Simulation summary

Calculations on the neutral point defect Ga_Bi in zinc-blende gallium bismuthide (32-atom cell) with DFT (PBE) (remark: doubtful) yield an average DOS within approximately ±0.4 eV of the Fermi level of 0.236 states/eV per atom. With PBEsol+D3(BJ), we obtain for an ordered Mg₀.₄Hg₀.₂Zn₀.₄Te(112̄0) slab (R3m) (9.0 Å film) an ionization potential of 5.40 eV.